Simulation summary

barium lead iodide (BaPbI4) in C2/m was studied in the RPA on parting layers (on PBEsol's orbitals, with r2SCAN+rVV10's spacing and relaxation), where its ACFDT-RPA exfoliation energy E_exf equals 8.2 meV Å⁻². Within r2SCAN, Cd3UO6 in P21/c is found to have a density of 8.22 g cm⁻³, an energy relative to competing phases of 12 meV per atom and a cohesive energy of 4.66 eV/atom.